At the DFT-PBEsol level, Na2LiClBr2 (space group P3m1) (-3% biaxial strain in the (0001) plane) shows a computed direct gap Eg,dir of 4.087 eV.